{"formula": "TaSi2C3", "sg": "P3m1", "case": "-1% uniaxial strain along [0001]", "xc": "HSEsol", "min. optical phonon freq. at Γ (imag. as negative) [cm^-1]": 49.83}